Si(100) (2×1) reconstructed surface with every dimer atom capped by one Cl, reaction Cl* + Hf(NEtMe)4 → NEtMe* + HfCl(NEtMe)3 (Hf(NEtMe)4 = tetrakis(ethylmethylamido)hafnium), surface cell area 1.18 nm², p = 10 Pa by transition-state theory on rev-vdW-DF2//r²SCAN+rVV10 (remark: this method missed its lab check on sticking probabilities; a lower path may exist) → decadic logarithm of the reverse reaction rate constant, k in s⁻¹, at 250 °C 11.7, log10 of the reaction probability at 250 °C -16.2
bare tungsten(110), dimethylbis(methylcyclopentadienyl)hafnium adsorbed on a full inhibitor layer of acetylacetone (enol) (bound by Hacac → C5H7O2* + ½ H2; 2.7 per nm²), less one molecule per cell,, surface cell area 1.48 nm² by r²SCAN+rVV10 (remark: not checked against measurements) → molecular E_ads, negative for exothermic adsorption -1.54 eV
NH-covered TiN(111) with one group on every site that the next nitrogen layer would occupy, reaction Ru(tmm)(CO)3 → Ru(tmm)(CO)2* + CO (Ru(tmm)(CO)3 = tricarbonyl(trimethylenemethane)ruthenium), surface cell area 0.93 nm², p = 10 Pa by transition-state theory on rev-vdW-DF2//r²SCAN+rVV10 (remark: this method missed its lab check on sticking probabilities; a product has no bond to the surface, and might desorb) → decadic logarithm of the reverse reaction rate constant, k in s⁻¹, at 250 °C 9.3
amorphous HfO2 with 6.7 OH per nm², reaction [C6H6N]* + GaMe3 → Me* + [C6H6N]GaMe2 (GaMe3 = trimethylgallium) at a full inhibitor layer of aniline (bound by aniline + OH* → C6H6N* + H2O; 4.2 per nm²), less one molecule per cell,, 1.19 nm² cell, gas at 10 Pa by transition-state theory on rev-vdW-DF2//r²SCAN+rVV10 (remark: not checked against measurements; from a constrained structure, not a true saddle; one patch of a glass that a learned potential made; the products lie above the transition state; with estimated vibrations) → log₁₀ of the net reaction rate per surface site (s⁻¹) at 150 °C, side reactions ignored -11.8, log₁₀ of the net reaction rate per surface site (s⁻¹) at 250 °C, side reactions ignored -10.2, log₁₀ of the net reaction rate per surface site (s⁻¹) at 350 °C, side reactions ignored -9.1
amorphous SiO2 with 4.1 OH per nm², reaction O-[C3H9Si]* + CoCp(CO)2 → O-Co(CO)2* + [C3H9Si]C5H5 (CoCp(CO)2 = dicarbonyl(cyclopentadienyl)cobalt) at a full inhibitor layer of (dimethylamino)trimethylsilane (bound by SiMe3(NMe2) + H* → SiC3H9* + C2H7N; 2.8 per nm²), less one molecule per cell,, 1.45 nm² cell, gas at 10 Pa by transition-state theory on r²SCAN+rVV10 (remark: not checked against measurements; from a constrained structure, not a true saddle; one patch of a glass that a learned potential made; the slab has a lower form; with estimated vibrations) → log10 of the pre-exponential factor for the reaction from the adsorbed state in s⁻¹ at 250 °C 12.8, base-10 logarithm of the unimolecular rate constant from the adsorbed state in s⁻¹ at 250 °C -25.6
bare cobalt(0001), reaction [C4H9O3P]H* + Hf(NMe2)4 → [C4H9O3P]Hf(NMe2)3* + HNMe2 (Hf(NMe2)4 = tetrakis(dimethylamido)hafnium) at a full inhibitor layer of butylphosphonic acid (bound by BuPO3H2 → PC4H10O3* + ½ H2; 5.4 per nm²), surface cell area 1.47 nm², p = 10 Pa by transition-state theory on optB88-vdW//r²SCAN+rVV10 (remark: not checked against measurements; a structure isn't fully relaxed; from a constrained structure, not a true saddle; the final products' energy is unknown; with estimated vibrations) → log₁₀ of the net reaction rate per surface site (s⁻¹) at 150 °C, side reactions ignored -52.1, log₁₀ of the net reaction rate per surface site (s⁻¹) at 250 °C, side reactions ignored -43.2, log₁₀ of the net reaction rate per surface site (s⁻¹) at 350 °C, side reactions ignored -37.1
a-Al2O3 with 7.2 F/nm², reaction HfCl4 → HfCl3* + Cl* at a full inhibitor layer of (dimethylamino)trimethylsilane (bound by SiMe3(NMe2) → SiMe3(NMe2)*; 0.9 per nm²), surface cell area 1.11 nm², p = 10 Pa by transition-state theory on optB88-vdW//r²SCAN+rVV10 (remark: not checked against measurements; from a constrained structure, not a true saddle; one patch of a glass that a learned potential made; the product can fall back, so it assumes a further step that takes 1 s; the slab has a lower form; with estimated vibrations) → log₁₀ of the net reaction rate per surface site (s⁻¹) at 150 °C, side reactions ignored -1.5, log₁₀ of the net reaction rate per surface site (s⁻¹) at 250 °C, side reactions ignored -1.9, log₁₀ of the net reaction rate per surface site (s⁻¹) at 350 °C, side reactions ignored -3.8
bare ruthenium(0001), reaction Ru(acac)2(CO)2 → Ru(acac)2(CO)* + CO* (Ru(acac)2(CO)2 = bis(acetylacetonato)dicarbonylruthenium) at a full inhibitor layer of acetylacetone (enol) (bound by Hacac → C5H7O2* + ½ H2; 2.5 per nm²), surface cell area 1.57 nm² by optB88-vdW//r²SCAN+rVV10 (remark: not checked against measurements; a higher saddle may lie on the way; from a constrained structure, not a true saddle) → ΔETS (vs. separated reactants) 0.37 eV, activation barrier relative to the adsorbed state 1.29 eV, ETS(inhibited) − ETS(uninhibited), each at its best site 3.24 eV
bare Cu(111), reaction [C3H2N2]H* + Ru(EtCp)2 → [C3H2N2]Ru(EtCp)* + EtCpH (Ru(EtCp)2 = bis(ethylcyclopentadienyl)ruthenium) at a full inhibitor layer of imidazole (bound by imidazole → C3H3N2* + ½ H2; 6.1 per nm²), less one molecule per cell,, 1.48 nm² cell, gas at 10 Pa by transition-state theory on rev-vdW-DF2//r²SCAN+rVV10 (remark: not checked against measurements; a higher saddle may lie on the way; a spectator ligand has slipped on or left its metal; an unconfirmed saddle; with estimated vibrations) → base-10 logarithm of the unimolecular rate constant from the adsorbed state in s⁻¹ at 250 °C -20.5
bare C54-phase TiSi2(001), HfCl4 adsorbed on a full inhibitor layer of pyridine (bound by pyridine → C5H4N* + H*; 3.8 per nm²), less one molecule per cell,, surface cell area 1.57 nm² by r²SCAN+rVV10 (remark: not checked against measurements; includes a rearrangement of the surface; the slab has a lower form) → molecular E_ads, negative for exothermic adsorption -2.08 eV
amorphous MoO3 with 4.1 OH per nm² (a model of molybdenum's native oxide), H2 adsorbed on a full inhibitor layer of butylphosphonic acid (bound by BuPO3H2 + OH* → PC4H10O3* + H2O; 3.4 per nm²), 1.46 nm² cell by transition-state theory on ωB97M-V//r²SCAN+rVV10 (remark: r2SCAN+rVV10 missed its lab check on layers' densities and losses; one patch of a glass that a learned potential made; the reference surface relaxed to a lower form) → log10(k_des/s⁻¹) for molecular desorption at 150 °C 12.7, log10(k_des/s⁻¹) for molecular desorption at 250 °C 12.7, log10(k_des/s⁻¹) for molecular desorption at 350 °C 12.7, log10(k_des/s⁻¹) for molecular desorption at 450 °C 12.7
bare molybdenum(110), reaction C3H8N* + H2 → NMe3 + H* at a full inhibitor layer of trimethylamine (bound by NMe3 → C3H8N* + ½ H2; 3.3 per nm²), surface cell area 1.54 nm², p = 10 Pa by transition-state theory on optB88-vdW//r²SCAN+rVV10 (remark: r2SCAN+rVV10 missed its lab check on layers' densities and losses; the saddle may be that of another motion) → kB T² d ln k/dT for the reaction from the adsorbed state at 250 °C 0.39 eV, base-10 logarithm of the unimolecular rate constant from the adsorbed state in s⁻¹ at 250 °C 7.9, decadic logarithm of the reverse reaction rate constant, k in s⁻¹, at 250 °C 5.6, log10 of the reaction probability at 250 °C -4.6
Cu2O(100) with 5.6 bridging OH per nm² (a model of copper's native oxide), HfCl4 adsorbed on a full inhibitor layer of acetic acid (bound by AcOH + OH* → C2H3O2* + H2O; 5.6 per nm²), 1.43 nm² cell by HSE06-D3(BJ)//r²SCAN+rVV10 (remark: not checked against measurements) → molecular E_ads, negative for exothermic adsorption -1.96 eV
Cl/Si0.5Ge0.5(100)-(2×1) (two Cl per dimer, one on each atom), Si3H8 adsorbed, surface cell area 1.22 nm² by optB88-vdW//r²SCAN+rVV10 (remark: not checked against measurements; one random arrangement of the alloy) → molecular E_ads, negative for exothermic adsorption -0.46 eV
bare platinum(111), reaction MoCl5 → MoCl4* + Cl* at a full inhibitor layer of butanal (bound by butanal → C4H7O* + ½ H2; 5.4 per nm²), surface cell area 1.67 nm², p = 10 Pa by transition-state theory on rev-vdW-DF2//r²SCAN+rVV10 (remark: not checked against measurements; the adsorbed precursor is ionized, so this holds only at about one per cell; the inhibitors move aside, over an unknown barrier; the reference layer relaxed to a lower form; with estimated vibrations) → kB T² d ln k/dT for the reaction from the adsorbed state at 400 °C 1.85 eV, base-10 logarithm of the unimolecular rate constant from the adsorbed state in s⁻¹ at 400 °C -2.0, log10(forward TOF / s⁻¹) at 400 °C, without the back reaction -10.1
amorphous Si3N4 substrate (NH2 density 4.3/nm², NH density 4.3/nm²) after HF-eliminating chemisorption of the WF6 precursor on N-H* to give N-WF5*, reaction WF5* + H2 → WHF4* + HF, surface cell area 1.16 nm² by rev-vdW-DF2//r²SCAN+rVV10 (remark: not checked against measurements; its edge-sharing tetrahedra may be unusually reactive; one patch of a glass that a learned potential made; the precursor's own reaction is doubtful; the slab has a lower form) → activation barrier relative to the adsorbed state 1.23 eV, ΔETS (vs. separated reactants) 1.15 eV, ΔE, separated reactants → adsorbed products 0.86 eV, reaction energy between isolated reactants and isolated products, surface annealed 1.16 eV, byproduct desorption energy, E_des 0.63 eV
bare NiSi(010), in the setting Pnma, whose b is the shortest axis, MoO2Cl2 adsorbed on a full inhibitor layer of (dimethylamino)trimethylsilane (bound by SiMe3(NMe2) → SiC5H14N* + ½ H2; 0.9 per nm²), 1.13 nm² cell by r²SCAN+rVV10 (remark: the slab has a lower form) → shortest Cl–Ni distance between the molecule and the surface (Cl in the molecule, Ni in the surface) 2.38 Å, shortest Mo–Si distance between the molecule and the surface (Mo in the molecule, Si in the surface) 2.64 Å, shortest O–Si distance between the molecule and the surface (O in the molecule, Si in the surface) 1.64 Å, Mo height of the precursor above the pristine layer's top heavy atom -2.3 Å, total Bader charge of the adsorbed molecule -1.53 e
a-Si2N2O surface with 1.7 NH2 nm⁻², 3.4 OH nm⁻² and 3.4 NH nm⁻², reaction N-H* + Hf(MeCp)2Me(OMe) → N-Hf(MeCp)2Me* + MeOH (Hf(MeCp)2Me(OMe) = methoxo(methyl)bis(methylcyclopentadienyl)hafnium), surface cell area 1.18 nm², p = 10 Pa by transition-state theory on optB88-vdW//r²SCAN+rVV10 (remark: r2SCAN+rVV10 missed its lab check on sticking probabilities; its edge-sharing tetrahedra may be unusually reactive; one patch of a glass that a learned potential made; the slab has a lower form; with estimated vibrations) → log₁₀ of the net reaction rate per surface site (s⁻¹) at 150 °C, side reactions ignored -4.6, log₁₀ of the net reaction rate per surface site (s⁻¹) at 250 °C, side reactions ignored -4.0, log₁₀ of the net reaction rate per surface site (s⁻¹) at 350 °C, side reactions ignored -4.0, log₁₀ of the net reaction rate per surface site (s⁻¹) at 450 °C, side reactions ignored -3.9
hydroxylated hexagonal La2O3(0001), with 10.0 OH per nm², reaction O-H* + HfCp(NMe2)3 → O-Hf(C5H5)(NMe2)2* + HNMe2 (HfCp(NMe2)3 = (cyclopentadienyl)tris(dimethylamido)hafnium), 1.20 nm² cell by rev-vdW-DF2//r²SCAN+rVV10 (remark: r2SCAN+rVV10 missed its lab check on barriers; includes a rearrangement of the surface; the slab has a lower form; the surface has many forms, and lower ones may exist) → activation barrier relative to the adsorbed state 0.25 eV
OH-covered wurtzite CoO(0001) (5.7 bridging OH/nm²) as a model for the native oxide on Co, bis(ethylcyclopentadienyl)ruthenium adsorbed on a full inhibitor layer of (dimethylamino)trimethylsilane (bound by SiMe3(NMe2) + H* → SiC3H9* + C2H7N; 2.8 per nm²), surface cell area 1.40 nm², p = 10 Pa by transition-state theory on r²SCAN+rVV10 (remark: not checked against measurements; with estimated vibrations) → log10 θ_mol,eq (fractional, non-reactive) at 250 °C -9.5
rutile SnO2(110) bearing 4.7 on-top (terminal) OH and 4.7 bridging OH per square nanometre, reaction O-H* + HfCp(NMe2)3 → O-Hf(NMe2)3* + CpH (with further changes of bonds; HfCp(NMe2)3 = (cyclopentadienyl)tris(dimethylamido)hafnium), surface cell area 1.29 nm² by r²SCAN+rVV10 (remark: this method missed its lab check on barriers; a higher saddle may lie on the way; a lower path may exist; an electron probably moves on adsorption; sensitive to the slab's thickness) → activation barrier relative to the adsorbed state 1.02 eV